Simulation summary

α-cristobalite SiO2(101) with 4.9 NH2 per nm², reaction BuSH → SBu* + H* (by S-H scission, opening one of the surface's Si-O bonds; BuSH = butanethiol), 1.63 nm² cell, gas at 10 Pa by transition-state theory on rev-vdW-DF2//r2SCAN+rVV10 (remark: this method missed its lab check on sticking probabilities; the slab has a lower form; the surface is metastable, as it has a lower form; with estimated vibrations) -> log10 of the rate constant from the adsorbed state in s⁻¹ at 250 °C -8.0